Calculated properties

| Formula | System | Theory | Remark | Co 2p3/2 relative binding energy (substrate line set to zero) [eV] | Co 2p3/2 CLS in the initial-state approximation, relative to the substrate peak [eV] | Co 2p3/2 core-level shift from the substrate line (final-state part only) [eV] |
|---|---|---|---|---|---|---|
| bare Co(0001) | surface Co atom (bonded to H and 9 Co; level with the adsorbate-free surface's top heavy atom; one of 3 alike) beside adsorbed atomic H, coverage 1.19 per nm² | r²SCAN ΔSCF on r²SCAN+rVV10 geometries | about the mean of a spin-split line | -0.08 | -0.10 | 0.02 |